DFT results

Ta2W3C5 in Cm was studied in MN15-L, where its density of states within about 0.4 eV of the Fermi level equals 0.473 states/eV per atom.
A neutral C interstitial in Pd5AuIn6 in P2/m (24-atom cell, from the pure elements) was studied in r2SCAN-L (remark: doubtful: it includes the strain energy of another functional's geometry), where its formation energy equals 3.9 eV.
Within N12, the point defect C_i^{0} in AgPt3 in P-6m2 (36-site supercell, μ_Pt at the Pt-rich limit) (remark: doubtful: it includes the strain energy of another functional's geometry) is found to have a formation energy of 1.0 eV.
Mg3CaO8 in R-3 was studied in r²SCAN, where its volume equals 10 Å³ per atom.
Within GGA-PBEsol, VAgSrTe3(010) surface in P2_1/m (film 8.4 angstroms in thickness) is found to have an ionization energy of 4.2 eV.
The point defect P_Se (site 3 of 6) in Hf2Se3 in Cc (1/24 substitution) was studied in BEEF-vdW (remark: doubtful: it includes the strain energy of another functional's geometry), where its substitution energy equals 0.2 eV.
B substituting for N (4-fold site) in Hf4N5 in I4/m (1 in 20) was studied in r²SCAN, where its lattice constant a equals 7.223 Å, its lattice constant c equals 4.404 Å, its mean distance from the doped site to its 4 nearest neighbours equals 2.276 Å and its change in volume per atom equals 1.688 %.
Within r2SCAN+SOC, Pt2PdSb2 in R-3m is found to have a density of states within about 0.2 eV of the Fermi level of 0.368 states/eV per atom.
A two-dimensional crystal of Mo2ZrSe4Te2 in Cm (2-layer stack) was studied in rVV10, where its cleavage energy equals 0.5 J/m².
PbGeTeO6(11-20) surface in P312 (film 7.7 angstroms in thickness) was studied in HISS+SOC, where its calculated smallest direct gap equals 4.556 eV.
orthorhombic V2O5(100) surface in Pmmn (film 3.5 angstroms in thickness) was studied in vdW-DF3-opt2 (remark: doubtful: it includes the strain energy of another functional's geometry), where its surface energy equals 0.5 J/m².
ordered HgS0.5Se0.5(110) surface in I-42d (film 6.4 angstroms in thickness) was studied in TASK, where its ionization energy equals 5.6 eV.
Cd2Si2P3As in C2 was studied in GGA-PBEsol, where its formation energy equals -0.2 eV per atom.
ZnNaK2F6(110) surface in Fm-3m (film 5.9 angstroms in thickness) was studied in PET-MAD-S 1.6 (machine-learned potential), where its surface energy equals 0.5 J/m².
ZnHg2Cd2S5(100) surface in I-4m2 (film 8.1 angstroms in thickness) was studied in DFT-LDA, where its ionization energy equals 5.8 eV.
Within r²SCAN, the point defect C_Si in Ge5Si in R32 (1/8 substitution) is found to have a substitution energy of 2.0 eV.
ZrPtSi2 in Cmcm was studied in GGA-PBEsol, where its volume equals 16 Å³ per atom.
Within EAM (force field), Cu3Ni2Co2 in R3m is found to have a bulk modulus of 145 GPa.
The point defect N_i^{0} in WTa8 in I4/mmm (simulation box of 27 atoms) was studied in r²SCAN, where its density of states within about 0.4 eV of the Fermi level equals 0.977 states/eV per atom.
Within GGA-PBEsol, Au7Pd4(010) surface in P-1 (film 9.7 angstroms in thickness) is found to have a density of states within about 0.2 eV of the Fermi level of 0.422 states/eV per atom.
MoPO4 in Cmcm was studied in r2SCAN50 (remark: not the ground state), where its calculated widest gap near the Fermi level equals 6.487 eV, its calculated gap between filled and empty levels equals 6.487 eV and its largest spin moment on one atom equals 2.060 μB.
A neutral Mn vacancy in MnAu5Cu in P4/mmm (28-atom cell, from the pure elements) was studied in HSE (remark: doubtful: it includes the strain energy of another functional's geometry), where its formation energy equals 1.2 eV.
Nb2Ru3In in P4/mmm was studied in GGA-PBEsol, where its volume equals 16 Å³ per atom.
ordered In0.8Ga0.2As(100) surface in I-4m2 (film 4.2 angstroms in thickness) was studied in GGA-PBEsol, where its surface energy equals 0.5 J/m².